First-principles data

With r²SCAN, we obtain for an Au interstitial in trigonal yttrium oxyfluoride (remark: the guest may have taken a host atom's site) a nearest-neighbour distance d$_{NN}$ of Au (neighbour: F), charge -1 of 2.61 Å.